Computed values

formula; case; functional; remark; Bader charge of the reacting Ga atom at the transition state [e]; Bader charge of the reacting N atom at the transition state [e]; Bader charge of the reacting Mg atom at the transition state [e]
clean GaN(10-10); "reaction Mg(C5H5)2(g) → MgC5H5* + C5H5* (dissociative adsorption; MgC5H5 goes to the N atom and C5H5 to the Ga atom) at two top atoms that face each other across a trough (bare Ga and bare N), 1.32 nm² cell"; r2SCAN+rVV10; "crowded by its periodic images; the saddle covers only a later part of the step"; 1.60; -1.77; 1.71